Simulation summary

With DFT (r2SCAN), we obtain for Mn3Ga2Al (space group Cmmm) a shear modulus of elasticity of 71 GPa and a modulus of elasticity of 173 GPa.
Calculations on Ti6C2N (space group P42/mnm, no. 136) with DFT (r2SCAN) yield a shear modulus of elasticity of 124 GPa and a modulus of elasticity of 309 GPa.
Calculations on Ra2Mn(OH)6 (space group P21/c) with r2SCAN+U yield a shear modulus of elasticity of 16 GPa and a modulus of elasticity of 42 GPa.
With r2SCAN+rVV10, we obtain for ordered Bi2Te1.5S1.5 (space group R3m, no. 160) a shear modulus of elasticity of 20 GPa and a modulus of elasticity of 49 GPa.
With DFT (r2SCAN), we obtain for defect chalcopyrite CdIn2Te4 a shear modulus of elasticity of 14 GPa and a modulus of elasticity of 35 GPa.
Calculations on CuPS (space group Pnma) with r2SCAN+rVV10 yield a shear modulus of elasticity of 44 GPa and a modulus of elasticity of 114 GPa.
With r2SCAN+rVV10, we obtain for Ni3InSnSe2 (space group R-3m, no. 166) a shear modulus of elasticity of 41 GPa and a modulus of elasticity of 107 GPa.
With DFT (r2SCAN), we obtain for spinel MgSc2S4 a shear modulus of elasticity of 29 GPa and a modulus of elasticity of 78 GPa.